PET-OMat-S (machine-learned potential) run on Ca4Rh2Zn3 (C2/m) (remark: without LO-TO splitting) finished: ω_max(Γ) = 208 cm⁻¹
DFT (PBEsol) run on ScIrCoGa (No. 216) (remark: without LO-TO splitting) finished: ω_max(Γ) = 288 cm⁻¹